Calculated properties

- β-gallium sesquioxide (space group C2/m), Be–Be defect pair (BeGa–BeGa), charge -1, spin 1/2, on the Ga site with 4 O at a mean 1.84 Å and the Ga site with 4 O at a mean 1.84 Å, about Cs symmetry, nucleus: Ga with 6 O at 1.92 to 2.21 Å, 4.41 Å from the atom with the most spin, mean of 2 alike: r2SCAN on HSE06 geometries CQ(⁶⁹Ga) 11.6 MHz, site spin magnetisation (Voronoi-cell integration) 0.000 electrons
- α-gallium mononitride, Ca–Al defect pair (CaGa–AlGa), charge 0, spin 1/2, about C1 symmetry, nucleus: Ga with 4 N at 1.93 to 1.96 Å, 1.96 Å from the atom with the most spin: r2SCAN on HSE06 geometries CQ(⁶⁹Ga) 17.9 MHz, site spin magnetisation (Voronoi-cell integration) -0.008 electrons
- monoclinic zirconium(IV) oxide (space group P2₁/c), vacancy–Ga defect pair (VO–GaZr), charge +2, spin 1/2, on the O site with 3 Zr at a mean 2.09 Å, about C1 symmetry, nucleus: Ga with 5 O at 1.92 to 2.03 Å, part of the defect, 1.97 Å from the atom with the most spin: DD-PBE0 on HSE06 geometries (remark: the sign means little, as η is near 1) CQ(⁶⁹Ga) -16.2 MHz
- alpha-aluminum(III) oxide, Ge–Ga defect pair (GeAl–GaAl), charge 0, spin 1/2, about C3 symmetry, nucleus: Ga with 6 O at 1.90 to 2.05 Å, part of the defect, 2.79 Å from the atom with the most spin: PBEsol on HSE06 geometries (remark: this charge is never the stable one) CQ(⁶⁹Ga) 11.1 MHz, site spin magnetisation (Voronoi-cell integration) -0.001 electrons